Mg3NiGa3 (C2/m) | r²SCAN | states at the Fermi level per eV per atom of its element (Ni 3d) 0.38 | states at the Fermi level per eV per atom of its element (Ga 4s) 0.053 | states at the Fermi level per eV per atom of its element (Ga 4p) 0.48
CoMo3Zr2 (R-3m) | r²SCAN | states at the Fermi level per eV per atom of its element (Zr 4d) 0.68 | states at the Fermi level per eV per atom of its element (Mo 4d) 0.68 | states at the Fermi level per eV per atom of its element (Co 3d) 0.93
AgHfSc4 (P4/mmm) | r²SCAN | states at the Fermi level per eV per atom of its element (Sc 3d) 1.17 | states at the Fermi level per eV per atom of its element (Hf 5d) 1.18 | states at the Fermi level per eV per atom of its element (Ag 4d) 0.052
Zr4IrCu (Cmmm) | r²SCAN | states at the Fermi level per eV per atom of its element (Zr 4d) 0.44 | states at the Fermi level per eV per atom of its element (Ir 5d) 0.29 | states at the Fermi level per eV per atom of its element (Cu 3d) 0.063
In2NiLa5 (Pbam) | r²SCAN | states at the Fermi level per eV per atom of its element (La 5d) 0.99 | states at the Fermi level per eV per atom of its element (La 4f) 0.11 | states at the Fermi level per eV per atom of its element (Ni 3d) 0.32 | states at the Fermi level per eV per atom of its element (In 5s) 0.026 | states at the Fermi level per eV per atom of its element (In 5p) 0.75
ZrNiZnAl (F-43m) | r²SCAN | states at the Fermi level per eV per atom of its element (Zr 4d) 0.55 | states at the Fermi level per eV per atom of its element (Ni 3d) 0.45 | states at the Fermi level per eV per atom of its element (Zn 3d) 0.008 | states at the Fermi level per eV per atom of its element (Al 3p) 0.21
ZnAuSrBa (F-43m) | r²SCAN | states at the Fermi level per eV per atom of its element (Ba 5d) 1.02 | states at the Fermi level per eV per atom of its element (Sr 4d) 1.00 | states at the Fermi level per eV per atom of its element (Au 5d) 0.078 | states at the Fermi level per eV per atom of its element (Zn 3d) 0.006
Ni3Sr3Si7 (Amm2) | r²SCAN | states at the Fermi level per eV per atom of its element (Sr 4d) 0.29 | states at the Fermi level per eV per atom of its element (Ni 3d) 0.36 | states at the Fermi level per eV per atom of its element (Si 3p) 0.27
Fe8Nb3Hf (P3m1) | r²SCAN | states at the Fermi level per eV per atom of its element (Hf 5d) 0.49 | states at the Fermi level per eV per atom of its element (Nb 4d) 1.38 | states at the Fermi level per eV per atom of its element (Fe 3d) 0.50
Mg14ZnBi (Amm2) | r²SCAN | states at the Fermi level per eV per atom of its element (Zn 3d) 0.005 | states at the Fermi level per eV per atom of its element (Bi 6s) 0.014 | states at the Fermi level per eV per atom of its element (Bi 6p) 0.40
MnRb2Se3 (Cmcm) | r²SCAN+rVV10 | states at the Fermi level per eV per atom of its element (Mn 3d) 0.11 | states at the Fermi level per eV per atom of its element (Se 4p) 0.14
Sn4CuFeSr2 (Amm2) | r²SCAN | states at the Fermi level per eV per atom of its element (Sr 4d) 0.30 | states at the Fermi level per eV per atom of its element (Fe 3d) 0.87 | states at the Fermi level per eV per atom of its element (Cu 3d) 0.13 | states at the Fermi level per eV per atom of its element (Sn 5s) 0.038 | states at the Fermi level per eV per atom of its element (Sn 5p) 0.34
InCuNi14 (Amm2) | r²SCAN | states at the Fermi level per eV per atom of its element (Ni 3d) 1.13 | states at the Fermi level per eV per atom of its element (Cu 3d) 0.16 | states at the Fermi level per eV per atom of its element (In 5s) 0.094 | states at the Fermi level per eV per atom of its element (In 5p) 0.24
CoY4 (Fdd2) | r²SCAN | states at the Fermi level per eV per atom of its element (Y 4d) 0.87 | states at the Fermi level per eV per atom of its element (Co 3d) 0.43
Zr3Sc2C4 (C2/m) | r²SCAN | states at the Fermi level per eV per atom of its element (Sc 3d) 0.36 | states at the Fermi level per eV per atom of its element (Zr 4d) 0.31 | states at the Fermi level per eV per atom of its element (C 2p) 0.097
ScY (Pnma) | r²SCAN | states at the Fermi level per eV per atom of its element (Y 4d) 0.72 | states at the Fermi level per eV per atom of its element (Sc 3d) 0.85
SnNb2Te4 (P21/c) | r²SCAN+rVV10 | states at the Fermi level per eV per atom of its element (Sn 5s) 0.002 | states at the Fermi level per eV per atom of its element (Sn 5p) 0.013 | states at the Fermi level per eV per atom of its element (Nb 4d) 0.065 | states at the Fermi level per eV per atom of its element (Te 5s) 0.001 | states at the Fermi level per eV per atom of its element (Te 5p) 0.010
Ca2Sr7Ba3 (P2/m) | r²SCAN | states at the Fermi level per eV per atom of its element (Ba 5d) 0.91 | states at the Fermi level per eV per atom of its element (Sr 4d) 0.63 | states at the Fermi level per eV per atom of its element (Ca 3d) 0.48
Bi2Pt2Y7 (Imm2) | r²SCAN | states at the Fermi level per eV per atom of its element (Y 4d) 0.88 | states at the Fermi level per eV per atom of its element (Pt 5d) 0.14 | states at the Fermi level per eV per atom of its element (Bi 6s) 0.011 | states at the Fermi level per eV per atom of its element (Bi 6p) 0.11
Cu5Pd5Y2 (Pmmm) | r²SCAN | states at the Fermi level per eV per atom of its element (Y 4d) 0.42 | states at the Fermi level per eV per atom of its element (Pd 4d) 0.11 | states at the Fermi level per eV per atom of its element (Cu 3d) 0.082
PdRhHfSc (F-43m) | r²SCAN | states at the Fermi level per eV per atom of its element (Sc 3d) 0.61 | states at the Fermi level per eV per atom of its element (Hf 5d) 0.90 | states at the Fermi level per eV per atom of its element (Rh 4d) 0.50 | states at the Fermi level per eV per atom of its element (Pd 4d) 0.28
Mg4Ag (I4/m) | r²SCAN | states at the Fermi level per eV per atom of its element (Ag 4d) 0.026
Al5Ir2 (Cccm) | r²SCAN | states at the Fermi level per eV per atom of its element (Ir 5d) 0.27 | states at the Fermi level per eV per atom of its element (Al 3p) 0.15
Ru6V5Ti (Immm) | r²SCAN | states at the Fermi level per eV per atom of its element (Ti 3d) 0.43 | states at the Fermi level per eV per atom of its element (V 3d) 1.30 | states at the Fermi level per eV per atom of its element (Ru 4d) 0.47
Bi4Te3 (R-3m) | r²SCAN+rVV10 | states at the Fermi level per eV per atom of its element (Bi 6s) 0.004 | states at the Fermi level per eV per atom of its element (Bi 6p) 0.056 | states at the Fermi level per eV per atom of its element (Te 5s) 0.007 | states at the Fermi level per eV per atom of its element (Te 5p) 0.010
Pd8MgCa3 (R3m) | r²SCAN | states at the Fermi level per eV per atom of its element (Ca 3d) 0.23 | states at the Fermi level per eV per atom of its element (Pd 4d) 0.58
MnHf4N2 (Cmcm) | r²SCAN | states at the Fermi level per eV per atom of its element (Hf 5d) 0.41 | states at the Fermi level per eV per atom of its element (Mn 3d) 0.68 | states at the Fermi level per eV per atom of its element (N 2p) 0.053
Cu3Pd2La (P6/mmm) | r²SCAN | states at the Fermi level per eV per atom of its element (La 5d) 0.47 | states at the Fermi level per eV per atom of its element (La 4f) 0.034 | states at the Fermi level per eV per atom of its element (Pd 4d) 0.063 | states at the Fermi level per eV per atom of its element (Cu 3d) 0.068
SrGa2Ge2 (Pnma) | r²SCAN | states at the Fermi level per eV per atom of its element (Sr 4d) 0.056 | states at the Fermi level per eV per atom of its element (Ga 4s) 0.036 | states at the Fermi level per eV per atom of its element (Ga 4p) 0.066 | states at the Fermi level per eV per atom of its element (Ge 4s) 0.021 | states at the Fermi level per eV per atom of its element (Ge 4p) 0.17
RhRu3Zr4 (Pmmm) | r²SCAN | states at the Fermi level per eV per atom of its element (Zr 4d) 0.43 | states at the Fermi level per eV per atom of its element (Ru 4d) 0.42 | states at the Fermi level per eV per atom of its element (Rh 4d) 0.70
RuLa3Br3 (I4_132) | r²SCAN+rVV10 | states at the Fermi level per eV per atom of its element (La 5d) 1.02 | states at the Fermi level per eV per atom of its element (La 4f) 0.064 | states at the Fermi level per eV per atom of its element (Ru 4d) 0.12 | states at the Fermi level per eV per atom of its element (Br 4p) 0.073
dicopper tin trisulfide (Fdd2) | r²SCAN | states at the Fermi level per eV per atom of its element (Cu 3d) 0.012 | states at the Fermi level per eV per atom of its element (Sn 5s) 0.001 | states at the Fermi level per eV per atom of its element (Sn 5p) 0.001 | states at the Fermi level per eV per atom of its element (S 3p) 0.008